Calculated properties

1. monoclinic hafnia (space group P21/c, no. 14), substitutional W impurity at the Hf site, net spin 2 μB at charge 0 and 3 μB at charge -1: r2SCAN mass-weighted displacement ΔQ between the charge states (0/-1) 3.69 amu^½ Å, largest displacement of an atom between the charge states (0/-1) 0.31 Å
2. A-type lanthana, substitutional Zn impurity at the La site, net spin 3 μB at charge +2 and 2 μB at charge +1: DD-r²SCAN (remark: the same atoms are lower as another defect; the spin is unsure) mass-weighted displacement ΔQ between the charge states (+2/+1) 3.54 amu^½ Å, largest displacement of an atom between the charge states (+2/+1) 0.17 Å
3. interstitial-type H defect near the interface of a monoclinic HfO2(001) layer on non-crystalline SiO2, 3.4 Å into the amorphous SiO2 from interface 2, bonded to 1 O at charge +1, bonded to 1 Si at charge -1: HSE06 (remark: one site in one model; its depth differs with its charge; this method missed its lab check; includes rebonding) mass-weighted displacement ΔQ between the charge states (+1/-1) 12.3 amu^½ Å
4. monoclinic IGZO (space group P2/m, no. 10), O-site vacancy paired with a substitutional Sn impurity at the Ga site, with its cations ordered, on the O site with 2 Ga + 2 Zn neighbours at a mean 1.99 Å, net spin 0 μB at charge +3 and 1 μB at charge +2, in a metastable form at charge +3: HISS (remark: one charge is never the lowest (negative U); the pair isn't bound at some charges) mass-weighted displacement ΔQ between the charge states (+3/+2) 5.39 amu^½ Å, largest displacement of an atom between the charge states (+3/+2) 0.39 Å
5. monoclinic zirconium dioxide, substitutional Ge impurity at the Zr site, net spin 1 μB at charge +1 and 0 μB at charge 0: r2SCAN mass-weighted displacement ΔQ between the charge states (+1/0) 1.94 amu^½ Å, largest displacement of an atom between the charge states (+1/0) 0.15 Å
6. diamond cubic silicon, Mg interstitial defect, net spin 0 μB at charge +2 and 1 μB at charge +1: r2SCAN (remark: depends on the cell's size) mass-weighted displacement ΔQ between the charge states (+2/+1) 0.19 amu^½ Å, largest displacement of an atom between the charge states (+2/+1) 0.01 Å
7. interstitial-type H defect near the boundary of non-crystalline Al2O3 on non-crystalline InGa3Zn2O8, 0.6 Å into the amorphous InGa3Zn2O8 from interface 1, bonded to 1 O at charge +1, bonded to 1 Zn at charge -1: HSE06 (remark: one site in one model; one charge is only metastable; its depth differs with its charge; this method missed its lab check; includes rebonding) mass-weighted displacement ΔQ between the charge states (+1/0) 6.7 amu^½ Å
8. quartz (silicon dioxide) (space group P3221, no. 154), substitutional Sc impurity at the Si site, net spin 2 μB at charge +1 and 1 μB at charge 0, in a metastable form at charge +1: DD-r²SCAN (remark: the same atoms are lower as another defect) mass-weighted displacement ΔQ between the charge states (+1/0) 1.96 amu^½ Å, largest displacement of an atom between the charge states (+1/0) 0.18 Å
9. α-aluminum oxide, Rh interstitial defect, net spin 0 μB at charge +3 and 1 μB at charge +2, in a metastable form at charge +3: r2SCAN mass-weighted displacement ΔQ between the charge states (+3/+2) 1.44 amu^½ Å, largest displacement of an atom between the charge states (+3/+2) 0.18 Å
10. HfZrO4 (space group Pc), W on Hf's site, net spin 2 μB at charge 0 and 3 μB at charge -1: r2SCAN mass-weighted displacement ΔQ between the charge states (0/-1) 4.39 amu^½ Å, largest displacement of an atom between the charge states (0/-1) 0.32 Å
11. wurtzite gallium(III) nitride (space group P63mc, no. 186), H interstitial defect paired with a substitutional Ge impurity at the Ga site, net spin 1 μB at charge +1 and 0 μB at charge 0, in a metastable form at charge 0: r2SCAN (remark: one charge is never the lowest (negative U); the pair isn't bound at some charges) mass-weighted displacement ΔQ between the charge states (+1/0) 2.19 amu^½ Å, largest displacement of an atom between the charge states (+1/0) 0.21 Å
12. 4H-SiC (space group P63mc), Si on C's site, on the quasi-cubic site of C, net spin 1 μB at charge +1 and 0 μB at charge 0: HISS mass-weighted displacement ΔQ between the charge states (+1/0) 0.77 amu^½ Å, largest displacement of an atom between the charge states (+1/0) 0.06 Å